Computed values

CCSD(T)//ωB97X-D3(BJ) run on electron-impact ion-pair formation from gas-phase HfF3(NH2) giving HfF2(NH2)⁺ and F⁻ (remark: not checked against measurements) finished: thermochemical onset at 0 K = 10.77 eV
r2SCAN-D4//ωB97X-D3(BJ) run on gas-phase dissociative electron attachment e⁻ + CH2NHMe → NHMe + CH2⁻, parent molecule: methylaminomethyl radical (remark: not checked against measurements) finished: thermochemical onset at 0 K = 3.46 eV
CCSD(T)//ωB97X-D3(BJ) run on dissociative ionization of gaseous Ti(SH) to Ti + SH⁺ + 2 e⁻ by electron impact (remark: not checked against measurements; a ground state's spin is unsure) finished: thermochemical onset at 0 K = 13.34 eV
ωB97M-V//ωB97X-D3(BJ) run on gas-phase dissociative attachment (e + Si(CF3)F2 → CF3 + SiF2⁻) (remark: not checked against measurements) finished: thermochemical onset at 0 K = 1.09 eV